Simulation summary

Calculations on NaBiTeSe (space group P3m1, #156) (non-spin-polarized) with r²SCAN+rVV10 yield a ρ of 6.17 g cm⁻³ and a cohesive energy of the solid of 2.95 eV atom⁻¹.
With r2SCAN, we obtain for BaPdGe (space group P213, #198) a ρ of 6.66 g cm⁻³, an energy relative to the most stable decomposition products of -103 meV per atom, a cohesive energy of the solid of 4.16 eV atom⁻¹ and a density of states at the Fermi level of 0.22 per eV per atom.